Task: estimate the HSE12s result for AgLi3Lu4Se8 (P-3m1, #164).
Answer: calculated band gap 2.09 eV

Q: What does GW (G0W0 from r²SCAN) give for CClN (Pmmn, #59)?
A: The calculated band gap is 9.81 eV.